DFT results

| compound | space group | system | method | mean atomic volume [Å³ per atom] |
|---|---|---|---|---|
| Lu2GaScO6 | P-6m2 | - | PET-MAD-S 1.6 (machine-learned potential) | 12.5 |
| MgCdTe2 | P-4m2 | -1.6% uniaxial strain along [001] | PET-OMat-S (machine-learned potential) | 35.3 |
| CNb₂Si | Pmmn, orthorhombic | at 6 gigapascals | PET-MAD-S 1.6 (machine-learned potential) | 13.6 |
| Pb₄SSe₃ | P4/mmm, tetragonal | -1.5% strain applied along the [001] axis | DFT (r2SCAN) | 28.5 |